Simulation summary

A neutral indium-on-phosphorus antisite (site 5 of 6) in In2Ga2P3As in P3m1, #156 (supercell of 48 atoms) was studied in HSE06 (remark: doubtful: the moment doesn't fit the electron count, so bands are partly filled on this k-mesh), where its calculated energy separation between the highest filled and lowest empty states equals 0.000 eV, its total magnetization of the cell equals 1 μ_B and its largest local spin magnetic moment μ_spin equals 0.169 μ_B.
A neutral zinc self-interstitial in ordered Hg0.2Zn0.8S in I-4, #82 (supercell of 40 atoms) was studied in evGW@r2SCAN, where its calculated energy separation between the highest filled and lowest empty states equals 1.803 eV.
Within PBEsol, Sn2GeSi11 in Cm, #8 is found to have a calculated energy separation between the highest filled and lowest empty states of 0.000 eV.
Within r2SCAN, a neutral silicon monovacancy (site 3 of 12) in ordered Sn0.0625Ge0.1875Si0.75 in Cm, #8 (supercell of 48 atoms) (remark: doubtful: the moment doesn't fit the electron count, so bands are partly filled on this k-mesh) is found to have a calculated energy separation between the highest filled and lowest empty states of 0.000 eV.